DFT results

orthorhombic SnZrGeSiO₈ (Imm2)
functional: PBEsol
remark: doubtful: the cell and its end members may not have kept one structure
Sn₂GeSiO₈–Zr₂GeSiO₈ mixing energy (Imm2 endmembers as reference): 9.354 meV per atom